Pb2ZrTiO6 [P4/mmm, #123] by r²SCAN (remark: doubtful: it includes the strain energy of another functional's geometry) -> formation energy per atom -2.64 eV atom⁻¹
ordered Sn0.5Ge2.5Pb2 [I-4, #82] by LDA (remark: doubtful: it includes the strain energy of another functional's geometry) -> formation energy per atom 0.22 eV atom⁻¹
ScIn2GaO6 [R3, #146] by AM05 (remark: doubtful: it includes the strain energy of another functional's geometry) -> formation energy per atom -2.08 eV atom⁻¹
hexagonal LiIO3 by RPBE (remark: doubtful: it includes the strain energy of another functional's geometry) -> formation energy per atom -0.61 eV atom⁻¹ [measured: formation enthalpy -503 kJ/mol (298 K)]